Simulation summary

compound  space group  method  result
monoclinic Cu₂AgNi₃O₆  C2/m  r²SCAN  avg. distance from Cu to its 2 NNs 1.838 Å; avg. distance from Ag to its 2 NNs 2.013 Å
AuCuGe4P4  P2/c  r²SCAN  avg. distance from Cu to its 2 NNs 2.293 Å
orthorhombic Ca₄CuNi  Pmn2₁  r²SCAN  avg. distance from Cu to its 2 NNs 2.415 Å
monoclinic Ni₆Cu₂SnPb₁₁  Pm  r²SCAN  avg. distance from Cu to its 2 NNs 2.519 Å